antipolar Pbca phase of ZrO2 with Sr substituted on 3.12% of the cation sites and 1.56% of the O sites vacant for charge compensation, clamped to the polar phase's (111) plane at -3% biaxial strain, in its own lowest orientation, one quasi-random Zr31SrO63 cell by r²SCAN+rVV10 → effective coordination number of strontium 6.0, average first-shell bond length of Sr 2.439 angstrom, effective coordination number of zirconium 6.7, average first-shell bond length of Zr 2.125 angstrom, effective coordination number of oxygen 3.4, average first-shell bond length of O 2.126 angstrom